The (11-20) surface of Mg4Pt2InAl (P-6m2) (11.2 Å film) was studied in HSE06, where its electronic density of states near the Fermi level (within about 0.2 eV) equals 0.404 states/eV per atom.
Within r2SCAN+D3(BJ)-ATM, substitutional Ge on the As site (site 1 of 2) in orthorhombic Ga4As3Sb (Pmm2, orthorhombic) (substitution level 1/12) (remark: doubtful) is found to have a substitutional energy of 1.09 eV.